GGA-PBEsol gives rhombohedral IrAl$_{5}$ in R$\bar{3}$c (+1.6% (0001) biaxial strain) a DOS near E$_{F}$ (about ±0.4 eV) of 0.444 states/eV per atom, a total energy per atom referenced to zero strain of 5.262 meV per atom and a mean in-plane stress (negative in compression) of 3.398 GPa.
PET-OMat-S (machine-learned potential) predicts that W3Mo5N8 in C2/m has a Hill shear modulus of 219.8 GPa, a Hill-averaged Young's modulus of 545.2 GPa, a ν (Hill average) of 0.240, a v$_{L}$ (polycrystal) of 7.397 km s⁻¹, a polycrystalline shear wave velocity of 4.326 km s⁻¹ and a Θ$_{D}$ (elastic) of 660.7 K.
EAM (force field) gives ZrPd5 in F-43m a V/N of 17 Å³ per atom.
GGA-PBE gives monoclinic NbInBi in Cc a V/N of 24 Å³ per atom.
r2SCAN+D3(BJ) gives trigonal AlP$_{2}$N$_{3}$ in P3m1 (in the AlB$_{2}$N$_{3}$ lattice) a DOS near E$_{F}$ (about ±0.4 eV) of 0.136 states/eV per atom.
GGA-PBEsol predicts that rhombohedral Bi$_{2}$RuFeO$_{6}$ in R3 (+1% (0001) biaxial strain) has a strain component in the direction normal to (0001) of -1.728 %.
revTPSS gives rhombohedral InAlN$_{2}$ in R3m (uniaxial ε_[0001] = +1.6%, ε$_{⊥}$ = 0) a total energy per atom referenced to zero strain of 3.057 meV per atom and a uniaxial stress (+ tensile, − compressive) of 5.338 GPa.
r2SCAN meta-GGA predicts that orthorhombic GeSi$_{3}$ in Pmc2$_{1}$ has a lowest q = 0 optical phonon frequency ν$_{opt}$ (minus sign if imaginary) of 79.05 cm^-1.
GGA-PBE gives Be2Tm2Cr5B2 in C2/m a V/N of 13 Å³ per atom.
HSE06@PBE gives tetragonal SrZrO$_{3}$ in I4/mcm (uniaxially strained by -1.6% along [001]) a computed band-gap energy of 5.5 eV.
r2SCAN+SOC gives hexagonal Ir$_{11}$Ni in P$\bar{6}$m2 (uniaxial ε_[1$\bar{1}$00] = +2.4%, ε$_{⊥}$ = 0) a computed band-gap energy of 0.0 eV.
GGA-PBE predicts that trigonal BaCd$_{2}$Sb$_{2}$ in P$\bar{3}$m1 has a Hill shear modulus of 14.67 GPa, a Hill-averaged Young's modulus of 39.37 GPa, an elastic stiffness constant C$_{11}$ of 75.20 GPa, an elastic stiffness constant C$_{12}$ of 26.52 GPa, an elastic stiffness constant C$_{13}$ of 25.96 GPa and an elastic stiffness constant C$_{33}$ of 66.85 GPa.